Computed values

## hydroxylated α-cristobalite SiO2(101) (single silanols, 4.9 OH/nm²), band of the symmetric N-C stretch of CH3 bonded to N (3 modes per cell) at the reacting site before the step O-Mo(NMe2)3* → O-MoH(NMe2)2* + MeN=CH2 (earlier: Mo(NMe2)4 binds at O-H and loses NMe2 as HNMe2), slab model with a cell area of 1.6 nm²
rev-vdW-DF2 results
remark: not checked against measurements
surface-normal component of the infrared intensity per cell: 42 km/mol